First-principles data

amorphous In-Ga-Zn oxide (In:Ga:Zn = 1:3:2), O atom (bonded to 1 Ga and 2 Zn; 3.65 Å from the defect) at interstitial H (charge +1; as a hydroxyl; nearest metals Zn at 2.4 Å, Zn at 2.5 Å, In at 2.6 Å, Ga at 2.6 Å and In at 2.7 Å) / r2SCAN (remark: not checked against measurements; a learned potential made the glass; without the cell's charged background, about 0.2 eV higher per unit of positive charge; with the core hole its sign may differ) / ΔE_B(O 1s, initial state) with respect to the pristine-film O average -0.34 eV / O 1s binding energy shift in the initial-state approximation, relative to the same atom without the defect -0.02 eV
CsCl-type YTl (Pm-3m) / r²SCAN + Boltzmann transport with electron-phonon scattering (remark: this method missed its lab check) / phonon-limited electrical resistivity at 295 K 34.8 uOhm cm / electron mean free path λ at 295 K, from the ρλ product and the phonon-limited resistivity 5.46 nm
amorphous InGaZnO4, In atom (neighbours O at 2.13, 2.16, 2.17, 2.23, 2.26 and 2.36 Å; nearest metal Zn at 3.14 Å; 3.94 Å from the defect) at an O vacancy (charge +1; the missing O was bonded to 2 Ga and 1 Zn; nearest metals Ga at 1.7 Å, Ga at 1.8 Å, Zn at 2.0 Å, In at 3.7 Å and Zn at 3.8 Å) / r2SCAN (remark: not checked against measurements; a learned potential made the glass; this method's Ga and In couplings were 30 to 70% too small in two measured radicals; the isotropic part lacks core polarization; this form is never the stable one in HSE06) / a_iso(¹¹⁵In) 279 MHz / smallest-magnitude eigenvalue of the In-115 hyperfine matrix 270 MHz / intermediate-magnitude principal value of the ¹¹⁵In hyperfine tensor 272 MHz / principal hyperfine parameter A_ii of ¹¹⁵In (largest in magnitude) 296 MHz
single Hf atom on freestanding pristine monolayer SnS2 in the 1T phase, landing site, 48 atoms in the sheet supercell / HSE06+rVV10 on r²SCAN+rVV10 geometries (remark: the spin state depends on the k-mesh) / energy of the highest occupied state referenced to the atom-side vacuum level -5.01 eV / absolute LUMO level on the vacuum scale, atom side -4.72 eV
polar o-phase (Pca21) ZrO2 (011) film with 8 layers of metal ions and vacuum on both sides, polar direction c, N-for-O substitution on the positive side and F-for-O on the negative side, each at 1 per 38 Å² / r²SCAN+rVV10 (remark: not checked against measurements) / cation sublattice layer spacing L7–L8 (L1 at the positive face of the polarization P) 1.618 Å
decomposition of surface-bound SiHCl to surface-bound SiCl and hydrogen adatom on Ir(111) / r²SCAN+rVV10//rev-vdW-DF2 (remark: not checked against measurements) / energy change of the surface reaction, each species adsorbed on its own -0.82 eV
bimolecular gas-phase abstraction step CH3 + RhH(CO)4 → CH4 + Rh(CO)4 / transition-state theory with Eckart tunneling on ωB97M-V//ωB97X-D3(BJ) (remark: not checked against measurements; overstated, as the saddle lies below the reactants) / log₁₀ of the rate coefficient in cm³ molecule⁻¹ s⁻¹ at 100 °C in the high-pressure limit -12.7 / log₁₀ of the rate coefficient in cm³ molecule⁻¹ s⁻¹ at 200 °C in the high-pressure limit -12.6 / log₁₀ of the rate coefficient in cm³ molecule⁻¹ s⁻¹ at 300 °C in the high-pressure limit -12.5 / log₁₀ of the rate coefficient in cm³ molecule⁻¹ s⁻¹ at 400 °C in the high-pressure limit -12.5
a-In-Ga-O (In:Ga = 1:5) containing an O_i defect, at a site where it rests at charge 0 as a peroxide ion, with O bonded to Ga at 1.94 Å, Ga at 1.95 Å, and O bonded to Ga at 1.94 Å, Fermi level at the conduction band minimum, against ½O2 / HSE06 (relaxed in HSE06) (remark: a learned potential made the glass; not checked against measurements, and a related check on crystals missed; one site in one model; includes a lasting rearrangement of the glass) / E_f (q = -2) -1.41 eV
La in place of Hf paired with a vacancy of O at the 180° domain wall on (100) in polar orthorhombic (Pca21) Hf0.5Zr0.5O2, with the tetragonal pattern reversed and the polar layers in register, cations ordered in planes that alternate along c, charge +1, defect at (0, 0, 0) and (-0.25, -0.25, 0.25) of the non-polar parent's cell, 3-fold O site, one defect per 51 Å² of wall / r²SCAN on r²SCAN+rVV10 geometries (remark: not checked against measurements; a lower state, in which the wall leaves or distant rows reverse, isn't counted; the wall slides freely from some places; the wall is held partway through a step, so it depends on the defects' spacing; uncorrected for its images' field, which can attract the wall) / defect binding energy at the domain wall, where positive values favor binding 1.080 eV
alpha-quartz silicon dioxide (P3_221), Nb_Si center / r2SCAN / shortest Nb–O separation, defect charge +1 1.84 Å / magnitude of the Nb displacement from its lattice site for defect charge +1 0.11 Å / shortest Nb–O separation, defect charge 0 1.90 Å / magnitude of the Nb displacement from its lattice site for defect charge 0 0.11 Å / shortest Nb–O separation, defect charge -1 1.81 Å / magnitude of the Nb displacement from its lattice site for defect charge -1 0.55 Å
CuAl2 (copper dialuminide) (I4/mcm), C-H interstitial pair, θ structure, 96-site supercell, solute spacing 2.95 Å, coordination shells sharing no host atom, 4 Al around C, 2 Al around H / PBEsol on rescaled r²SCAN geometries (remark: not checked against measurements) / binding energy E_b (positive values indicate an attractive interaction) 0.123 eV
reaction Rh(MeCp)(chd)(g) + 6 (CH3)2NNH2(g) → Rh(s) + C6H6(g) + 6 CH3NCH2(g) + 6 HCN(g) + 21/2 H2(g), chd: 1,3-cyclohexadiene / ωB97M-V with measured sublimation enthalpies (remark: this method missed its lab check) / heat of reaction at 298 K (ΔH) 7.57 eV
cubic rocksalt (B1) Al0.67Sc0.33N with 8.33% lanthanum substitution on the cation sublattice, fully relaxed, single Al28Sc16La4N48 SQS / PBEsol (remark: not checked against measurements) / cell parameter a 4.362 Å
L10 titanium monoaluminide, orientation-averaged, single crystal, diffuse surface scattering (p = 0) / r²SCAN + a Boltzmann size-effect model (remark: not checked against measurements; its bulk resistivity comes from a calculation that missed its lab check) / film resistivity ρ at t = 5 nm, T = 295 K 27.1 uOhm cm / film resistivity ρ at t = 10 nm, T = 295 K 22.2 uOhm cm / film resistivity ρ at t = 20 nm, T = 295 K 19.7 uOhm cm / film resistivity ρ at t = 50 nm, T = 295 K 18.3 uOhm cm
amorphous oxide with a metal composition of In:Ga:Zn = 3:1:2, 12 O atoms (those within 4 Å of the defect) at interstitial H (charge -1; as H on metal; nearest metals Ga at 1.8 Å, In at 1.8 Å, Zn at 2.9 Å, In at 3.0 Å and In at 3.3 Å) / r2SCAN (remark: not checked against measurements; a learned potential made the glass; usually not the lowest form at this charge; without the cell's charged background, about 0.2 eV higher per unit of positive charge) / average defect-induced change in the initial-state O 1s binding energy of the same atoms -0.10 eV
oxidative addition RhCl(CO)(g) + N2H4(g) → Rh(NH2)2Cl(CO)(g) / ωB97M-V//ωB97X-D3(BJ) (remark: this method missed its lab check on activation energies; part of the path wasn't followed, so the barrier may be higher; a far lower saddle may exist) / transition-state enthalpy at 298 K (relative to the separated reactants, triplet path) 69.8 kJ/mol
gas-phase dissociative ionization e⁻ + InMe3(CO) → InMe3 + CO⁺ + 2 e⁻ / PBE0-D3(BJ)//ωB97X-D3(BJ) (remark: not checked against measurements) / E_th (thermochemical, 0 K) 14.16 eV
third transition state in the aqueous oxidation of the Si-H bond of Si(GeH3)2(OH)-H (a cluster model of SiGe) by peracetic acid, 3 further explicit waters, etchant at 1 mol/L, multistep oxidation; at this point: H-O forms, Si-H breaks, O-O breaks and 3 H transfers / ωB97M-V/SMD//B3LYP-D4 / Wiberg bond order between the central Si and the leaving H 0.59 / net atomic charge of the silicon centre from intrinsic atomic orbitals 0.87 e / IAO partial charge of the leaving hydrogen atom -0.15 e
one Zr atom on free-standing monolayer 1H-MoS2 with a vacancy of one Mo and all its six S neighbours / r²SCAN+rVV10 (remark: not checked against measurements; the saddle is unconfirmed; may not be converged; the empty opening is metastable; leaving the opening costs more) / out-of-plane migration barrier through the layer from the landing site 0.44 eV
aq. H2O2 oxidation of GaCl2(H2O)-AsH2 (Ga-As bond, GaAs cluster model), 3 additional explicit water molecules, 1 M etchant, stepwise oxidation / LC-ωPBE-D3(BJ)/SMD//B3LYP-D4 (remark: this method missed its lab check; the change with temperature is unreliable; B3LYP-D4 and ωB97M-V disagree, so the saddle may be misplaced; the metal has fewer neighbors than in many solids, so may react far more easily than its film; the metal may hold too few waters; ωB97M-V's barriers on metals are below measured ones) / base-10 logarithm of the per-bond Eyring rate in s⁻¹ at 80 °C and an etchant concentration of 1 mol L⁻¹ -6.5
gaseous SiH2(AsH3), name: (arsine)dihydridosilicon / CCSD(T)//ωB97X-D3(BJ) (remark: not checked against measurements) / vertical ionization energy 8.08 eV / first adiabatic ionization energy (cation relaxes to a rearranged structure) 7.10 eV
an isolated pair of neutral F and Ti atoms, lowest electronic state found, spin-unrestricted / scalar-relativistic r²SCAN / number of excess majority-spin electrons at a distance of 0.125 Å 1 / number of excess majority-spin electrons at a distance of 0.15 Å 1 / number of excess majority-spin electrons at a distance of 0.2 Å 1 / number of excess majority-spin electrons at a distance of 0.25 Å 1 / number of excess majority-spin electrons at a distance of 0.3 Å 1 / number of excess majority-spin electrons at a distance of 0.35 Å 1
Ge(001)-(2×1):H surface, apart from the reacting sites, reaction SiH2(g) → SiH2* (addition to dangling bonds; the Si atom bridges the two sites) at the two atoms of one dimer (bare Ge and bare Ge), 2.56 nm² supercell / rev-vdW-DF2//r²SCAN+rVV10 (remark: not checked against measurements; a structure isn't fully relaxed) / reaction energy relative to the separated reactants -2.76 eV
atomic Cl adsorbed on zinc-blende ZnS(110), with one H2S for each top Zn, a third of them split into SH and H, coverage 0.82 per nm², reacted: on 1 Zn, H2S came loose from the slab, and in the surface 1 S-Zn bond opened / r²SCAN+rVV10 (remark: not checked against measurements; the surface is metastable, as it has a lower form; other products may be lower) / adsorption energy of the reacted state relative to the gas-phase molecule (negative if exothermic) -1.84 eV
wurtzite AlN with 25% Sc on the cation sublattice, (0001) layer biaxially strained by 0%, one quasi-random Al36Sc12N48 structure, one polar domain / PBEsol (remark: not checked against measurements) / piezoelectric tensor component e33 2.37 C m⁻² / piezoelectric tensor component e31 -0.75 C m⁻² / piezoelectric tensor component e15 -0.28 C m⁻² / piezoelectric modulus e31,f of a laterally clamped film -2.10 C m⁻²
pristine Ru(0001), Ta atom (in C8H24N4Ta; bonded to 4 N, and to Ru of the surface) of reacted Ta(NMe2)5 (split into C8H24N4Ta (on Ru) and C2H6N (on Ru)), 0.99 nm⁻² coverage / r²SCAN ΔSCF on r²SCAN+rVV10 geometries (remark: its lab check passed, but had no case like this; its calibration, in a metal, may not carry over; other products may be lower; less sure for a transition metal in a compound) / binding energy E_b of the tantalum 4f7/2 level with respect to the Fermi energy after calibration to one experimental line 23.98 eV
AlH3(N(CH3)3) adsorbed on W(110) / rev-vdW-DF2 / nearest-neighbour Al_ads–W_surf distance 2.59 Å / nearest-neighbour H_ads–W_surf distance 1.84 Å / aluminum–nitrogen bond length in the adsorbate 2.00 Å / carbon–nitrogen bond length in the adsorbate 1.49 Å / d_max(Al-H) within the adsorbate 1.81 Å
the (10-11) twin boundary in WC-type MoP / RPBE (remark: not checked against measurements) / grain boundary energy per unit area 0.838 J/m2
Al0.25Ga0.75N grown pseudomorphically on GaN(0001), Al atom (bonded to 4 N at 1.89 to 1.91 Å; 3.4 Å from the defect's centre; 4.2 Å into the Al0.25Ga0.75N from the interface at the Ga face (0001) of GaN) at interstitial H (charge +1; 5.4 Å into the Al0.25Ga0.75N from the interface at the Ga face (0001) of GaN) in a stack / HSE06 (remark: one small model of the interface; the alloy is an ordered stand-in) / IAO partial charge on Al in the ground state 1.09 e
the aqueous reaction NH2OH + SiH(OSiH3)3 → Si(ONH2)(OSiH3)3 + H2, undissociated molecules at 1 mol/L in pure water, no explicit solvent / DLPNO-CCSD(T)/CBS//B3LYP-D4 plus ωB97M-V/SMD solvation (remark: checked against only a few measurements) / reaction Gibbs energy Δ_rG at 25 °C -73.3 kJ mol⁻¹
SiO2/Si(110) interface, Si dangling bond (backed by three Si, a centre of the Pb family) near the interface, 0.7 Å into the Si from interface 2, total charge 0, reaction: Si• + HF → Si-F + H / LC-ωPBE (remark: one path at one site in one model; the released atom ends up bonded, not free; an end point may not be fully relaxed; not checked against measurements) / E_FS relative to neutral DB + HF(g) 0.22 eV / energy of the separated products relative to the separated reactants 0.46 eV
sinoite (disilicon dinitride oxide), Mn_i center, using elemental reference phases for the atomic chemical potentials / r²SCAN with HSE06 band edges (remark: a lower state may be missing; an unsure finite-size correction; not checked against measurements) / formation energy with the Fermi level at midgap 2.70 eV / equilibrium charge state for a mid-gap Fermi level 2 e